Simulation summary

We ran rev-vdW-DF2 on interstitial chromium within the layer of free-standing single-layer 2H-WS2 (remark: the same atoms are lower as another defect; its spin or shape changed in this method; not checked against measurements) and found that its binding energy of the free neutral atom to the sheet (positive if bound) is -0.14 eV. We ran r2SCAN on HSE06 geometries on a substitutional gold impurity adjacent to a substitutional carbon impurity in elemental silicon (charge -1, spin 1, about C3v symmetry, nucleus: Si with 4 Si at 2.35 to 2.37 Å, 3.82 Å from the atom with the most spin, mean of 6 alike) (remark: the isotropic part lacks core polarization) and found that its Si-29 contact hyperfine constant is -12.2 MHz and its A_dip(²⁹Si) (A∥ = A_iso + 2A_dip) is -1.80 MHz. When the reaction O-H* + Hf(NEtMe)4 → O-Hf(NEtMe)3* + HNEtMe (Hf(NEtMe)4 = tetrakis(ethylmethylamido)hafnium) at a full inhibitor layer of aniline (bound by aniline + OH* → C6H6N* + H2O; 4.2 per nm²) on amorphous HfO2 with 6.7 OH per nm² (1.19 nm² cell) is calculated with HSE06-D3(BJ)//r2SCAN+rVV10 (remark: not checked against measurements; a surface atom is drawn up, over an unknown barrier; one patch of a glass that a learned potential made), the energy change of reaction from isolated reactants to adsorbed products is 0.21 eV and the reaction energy from the separated reactants to the separated products is 0.53 eV. When one Bi atom on a free-standing trigonal-prismatic (1H) WSe2 monolayer missing two adjacent Se atoms from its upper face (where it lands from above, in a periodic sheet of 79 atoms) is calculated with r2SCAN+rVV10, the HOMO level, with the atom-side vacuum level as zero is -5.22 eV and the LUMO energy relative to the vacuum level on the atom's side is -4.88 eV.